Calculated properties

Li₂BaPH in Cmcm was studied in DFT-r2SCAN, where its nearest neighbours (Li–H) equals 2.04 Å, its nearest neighbours (Li–P) equals 2.57 Å and its nearest neighbours (Ba–H) equals 2.90 Å.
Within r2SCAN+rVV10, Na2CaNpSe4 in P2/m is found to have a field gradient Vzz (Ca) of 0.66 ×10²¹ V/m², a field gradient's asymmetry (Ca) of 0.28, a quadrupole coupling size (Ca) of 0.651 MHz and a highest NQR line (Ca) of 0.138 MHz.
Within r2SCAN+rVV10 shifted to the HSE06 gap, Al₂RhBr₈ in C2/m is found to have a refractive index at long wavelengths of 1.91, an electronic permittivity of 3.66, a refractive index at 589 nm of 1.98, a birefringence at long wavelengths of 0.100, a birefringence at 589 nm of 0.117 and an onset of direct absorption at 1 per μm of 2.83 eV.
Within r2SCAN with spin–orbit coupling, AsOCl in P21/c is found to have a valence spin splitting of 0.00 meV, a valence spin splitting coefficient α of 0.00 eV Å, a conduction spin splitting of 0.00 meV and a conduction spin splitting coefficient α of 0.00 eV Å.
Ta6AlGe in Pm-3 was studied in DFT-r2SCAN, where its permittivity at 633 nm (ε1) equals 3.6 and its permittivity at 633 nm (ε2) equals 26.
CaPt₂Ge in Cmcm was studied in DFT-r2SCAN, where its mean Bader charge (Ca) equals 1.40 e, its mean Bader charge (Pt) equals -0.89 e and its mean Bader charge (Ge) equals 0.38 e.
Within r2SCAN+rVV10, C₁₂H₁₆N₂O₅S in P1̄ is found to have a formation energy of -0.37 eV per atom.
ScTi₂Ir₉ in P4/mmm was studied in DFT-r2SCAN (remark: metallic, and in good metals electrons carry most of the heat), where its bulk over shear modulus equals 1.88, its longitudinal sound speed equals 5.35 km/s, its transverse sound speed equals 2.99 km/s, its mean sound speed equals 3.33 km/s, its Debye temperature equals 406 K and its minimum lattice thermal conductivity equals 1.1 W/(m K).
Y₃Ag₄MnS₈ in C2/m was studied in DFT-r2SCAN, where its nearest neighbours (Mn–S) equals 2.41 Å, its nearest neighbours (Ag–S) equals 2.45 Å and its nearest neighbours (Y–S) equals 2.72 Å.
Within r2SCAN+rVV10, CdBi₂ in I4₁22 is found to have a volume of 34.0 Å³ per atom.
NaZn₃(CO₃)₄ in R32 was studied in DFT-r2SCAN, where its states at the Fermi level equals 0.26 per eV per atom.
Within r2SCAN+U+rVV10, Ra₂CuBr₆ in P2₁/c is found to have a volume of 33.1 Å³ per atom.
Sr₄LaSe₅ in I4/mmm was studied in r2SCAN+rVV10, where its states at the Fermi level per eV per atom of its element (Sr 4d) equals 0.13, its states at the Fermi level per eV per atom of its element (La 5d) equals 0.94, its states at the Fermi level per eV per atom of its element (La 4f) equals 0.16 and its states at the Fermi level per eV per atom of its element (Se 4p) equals 0.024.
Sr₂MgZn₅ in Cmcm was studied in DFT-r2SCAN, where its mean Bader charge (Sr) equals 1.30 e, its mean Bader charge (Mg) equals 0.63 e and its mean Bader charge (Zn) equals -0.64 e.
Within r2SCAN+rVV10, C₆H₇NO₂S (benzenesulfonamide) in Pc is found to have a nearest neighbours (H–N) of 1.02 Å, a nearest neighbours (C–H) of 1.08 Å, a nearest neighbours (C–C) of 1.39 Å and a nearest neighbours (O–S) of 1.44 Å.
TlCeCuSe₃ in Cmcm was studied in r2SCAN+rVV10, where its electrons per atom (filled shells, Cu 3d) equals 9.7, its band centre from the valence band top (filled shells, Cu 3d) equals -1.97 eV, its electrons per atom (filled shells, Se 4p) equals 4.5 and its band centre from the valence band top (filled shells, Se 4p) equals -2.33 eV.